DFT results

Q: What does PBE0-D3(BJ)//ωB97X-D3(BJ) give for the gas-phase ion-pair formation e⁻ + InMe2(tBu) → InMe(tBu)⁺ + CH3⁻ + e⁻ (remark: not checked against measurements)?
A: The thermodynamic threshold (T = 0 K) is 8.23 eV.

Q: What does r2SCAN-D4//ωB97X-D3(BJ) give for the gas-phase dissociative ionization e⁻ + SnEt2Cl2 → SnEtCl2⁺ + C2H5 + 2 e⁻ (remark: not checked against measurements)?
A: The thermodynamic threshold (T = 0 K) is 10.09 eV.

Task: estimate the CCSD(T)//ωB97X-D3(BJ) result for the dissociative attachment process e + FeOF → O + FeF⁻ in the gas phase (remark: not checked against measurements; some of this molecule's thresholds have a large triples correction; a ground state's spin is unsure).
Answer: thermodynamic threshold (T = 0 K) 3.19 eV

Task: estimate the B2GP-PLYP-D3(BJ)//ωB97X-D3(BJ) result for the gas-phase dissociative electron attachment e⁻ + BCl(PH3) → B(PH3)⁻ + Cl (remark: not checked against measurements; a ground state's spin is unsure; the neutral has a lower form).
Answer: thermodynamic threshold (T = 0 K) 4.07 eV

Q: What does PBE0-D3(BJ)//ωB97X-D3(BJ) give for the gas-phase dissociative electron attachment e⁻ + HfCl4(thf) → HfCl4⁻ + THF (thf: tetrahydrofuran) (remark: not checked against measurements)?
A: The thermodynamic threshold (T = 0 K) is -0.22 eV.

Q: What does r2SCAN-D4//ωB97X-D3(BJ) give for gas-phase dissociative attachment (e + NCl3 → Cl + NCl2⁻, anion made up of weakly associated fragments) (remark: not checked against measurements)?
A: The thermodynamic threshold (T = 0 K) is -0.83 eV.

Q: What does ωB97M-V//ωB97X-D3(BJ) give for the process TeO2Br(g) + e⁻ → TeO2(g) + Br⁺(g) + 2e⁻ (remark: not checked against measurements)?
A: The thermodynamic threshold (T = 0 K) is 12.39 eV.

Q: What does r2SCAN-D4//ωB97X-D3(BJ) give for the gas-phase dissociative electron attachment e⁻ + Mo(PhEt) → Mo⁻ + PhEt (PhEt: ethylbenzene) (remark: not checked against measurements)?
A: The thermodynamic threshold (T = 0 K) is 0.41 eV.